compound & symmetry & case & theory & remark & result \\
\hline
CaY2Ag6 & P6/mmm & (10-10) surface, 21.0 Å film & r2SCAN+SOC & - & near-Fermi-level density of states (DOS, window half-width ≈ 0.2 eV) 0.648 states/eV per atom \\
Mg4PtSi2 & R-3m & - & DFT-PBEsol & - & near-Fermi-level density of states (DOS, window half-width ≈ 0.2 eV) 0.370 states/eV per atom; VRH shear modulus G 35.23 GPa; E_Hill 89.66 GPa; second-order elastic constant C11 105.2 GPa; second-order elastic constant C12 46.76 GPa; second-order elastic constant C13 32.05 GPa \\
BaBi3 & Pm-3m & (111) facet, 11.7 Å thick film & DFT-PBEsol & - & near-Fermi-level density of states (DOS, window half-width ≈ 0.2 eV) 0.621 states/eV per atom \\
Mg2PtSn & P4/mmm & - & vdW-DF2 & doubtful & near-Fermi-level density of states (DOS, window half-width ≈ 0.2 eV) 0.368 states/eV per atom \\
HfNb2B4 & Immm & (100) surface, 7.9 Å film & DFT (LDA) & - & near-Fermi-level density of states (DOS, window half-width ≈ 0.2 eV) 0.314 states/eV per atom \\
Au5In2Sb2 & P-3m1 & - & HISS & - & near-Fermi-level density of states (DOS, window half-width ≈ 0.2 eV) 0.360 states/eV per atom \\
Co5Pd2 & C2/m & (100) facet, 8.4 Å thick film & hybrid DFT (HSE06) & - & near-Fermi-level density of states (DOS, window half-width ≈ 0.2 eV) 0.258 states/eV per atom; spin polarization near the Fermi level -12.41 % \\
IrSn4 & P4/nbm & - & DFT (LDA) & - & near-Fermi-level density of states (DOS, window half-width ≈ 0.2 eV) 0.341 states/eV per atom \\
AuSbYb & - & (10-10)-oriented film, approximately 8 Å thick, with Ag on the outermost Au sites & DFT (LDA) & - & near-Fermi-level density of states (DOS, window half-width ≈ 0.2 eV) 0.202 states/eV per atom \\
MgNi3 & P63/mmc & (0001) facet, 8.2 Å thick film & DFT-PBEsol & - & near-Fermi-level density of states (DOS, window half-width ≈ 0.2 eV) 1.200 states/eV per atom; spin polarization near the Fermi level -58.04 %; max. atomic spin moment ms 0.480 μB; MCA energy (positive for easy-axis anisotropy) -0.028 meV atom⁻¹; MCA energy per film area (positive: easy axis, negative: easy plane) -0.313 mJ/m²; orbital part of the moment on the most strongly magnetic element 0.037 μB \\
NOSc2 & C2/c & (010) facet, 12.5 Å thick film & DFT (r2SCAN) & - & near-Fermi-level density of states (DOS, window half-width ≈ 0.2 eV) 0.402 states/eV per atom \\
Mg4Rh5Zn & P4/mmm & (110) surface, 4.3 Å film & rev-vdW-DF2 & - & near-Fermi-level density of states (DOS, window half-width ≈ 0.2 eV) 1.545 states/eV per atom \\
Ti3Mo & Imma & (110) surface, 4.5 Å film & optB88-vdW & - & near-Fermi-level density of states (DOS, window half-width ≈ 0.2 eV) 1.361 states/eV per atom \\
Al3RhRu3Ti & P4mm & - & DFT-PBEsol & doubtful & near-Fermi-level density of states (DOS, window half-width ≈ 0.2 eV) 0.584 states/eV per atom \\
InMgPt & - & (100)-oriented film, approximately 14 Å thick, with Ga on the outermost In sites & DFT (r2SCAN) & - & near-Fermi-level density of states (DOS, window half-width ≈ 0.2 eV) 0.225 states/eV per atom \\
Ca6NiSb2 & P-62m & - & hybrid DFT (HSE06) & - & near-Fermi-level density of states (DOS, window half-width ≈ 0.2 eV) 0.530 states/eV per atom \\
CoCrMn2 & P4/mmm & (110) facet, 6.0 Å thick film & DFT-PBEsol & doubtful & near-Fermi-level density of states (DOS, window half-width ≈ 0.2 eV) 0.943 states/eV per atom; spin polarization near the Fermi level -0.35 %; max. atomic spin moment ms 2.808 μB \\
Sc3BC3 & P4/mmm & - & MGGAC & - & near-Fermi-level density of states (DOS, window half-width ≈ 0.2 eV) 0.226 states/eV per atom \\
Al5CoCu4 & C2/m & (100) facet, 15.0 Å thick film & DFT (LDA) & - & near-Fermi-level density of states (DOS, window half-width ≈ 0.2 eV) 0.408 states/eV per atom \\
CrB-type SrGe & Cmcm & (001) surface, 14.5 Å film & DFT (r2SCAN) & - & near-Fermi-level density of states (DOS, window half-width ≈ 0.2 eV) 0.212 states/eV per atom \\
Ag2O4P & Fddd & (001) facet, 11.8 Å thick film & DFT (LDA) & - & near-Fermi-level density of states (DOS, window half-width ≈ 0.2 eV) 0.459 states/eV per atom \\
RhV & P2/m & - & DFT-PBEsol & - & near-Fermi-level density of states (DOS, window half-width ≈ 0.2 eV) 0.760 states/eV per atom \\
AgBa4Ge & C2/c & (001) facet, 9.2 Å thick film & hybrid DFT (HSE06) & - & near-Fermi-level density of states (DOS, window half-width ≈ 0.2 eV) 0.727 states/eV per atom \\
BGaMn & Cmmm & - & optB88-vdW & - & near-Fermi-level density of states (DOS, window half-width ≈ 0.2 eV) 0.452 states/eV per atom \\
BiSc5 & Cmmm & (100) facet, 6.7 Å thick film & GAM & - & near-Fermi-level density of states (DOS, window half-width ≈ 0.2 eV) 1.927 states/eV per atom \\
YPd2Si & P63/mmc & (10-10) surface, 14.7 Å film & DFT-PBEsol & - & near-Fermi-level density of states (DOS, window half-width ≈ 0.2 eV) 0.460 states/eV per atom \\
AlCa4Zn & P4/mmm & (110) facet, 7.8 Å thick film & hybrid DFT (HSE06) & doubtful & near-Fermi-level density of states (DOS, window half-width ≈ 0.2 eV) 0.581 states/eV per atom \\
CuHoPb & P63mc & - & hybrid DFT (HSE06) & - & near-Fermi-level density of states (DOS, window half-width ≈ 0.2 eV) 1.499 states/eV per atom; spin polarization near the Fermi level -79.90 %; max. atomic spin moment ms 3.498 μB \\
CS5Y5 & C2/m & (010) facet, 8.1 Å thick film & DFT (r2SCAN) & - & near-Fermi-level density of states (DOS, window half-width ≈ 0.2 eV) 0.325 states/eV per atom \\
Sc5Si2Te2 & Cmce & (001) facet, 10.8 Å thick film & hybrid DFT (HSE06) & - & near-Fermi-level density of states (DOS, window half-width ≈ 0.2 eV) 0.633 states/eV per atom \\
CuFe2S3 & Pnma & (010) surface, 14.4 Å film & DFT-PBEsol & doubtful: this method may have relaxed the cell to another structure than the given one & near-Fermi-level density of states (DOS, window half-width ≈ 0.2 eV) 0.724 states/eV per atom \\
Bi2Pd & Fm-3m & (110) facet, 11.9 Å thick film & DFT-PBEsol & - & near-Fermi-level density of states (DOS, window half-width ≈ 0.2 eV) 0.383 states/eV per atom \\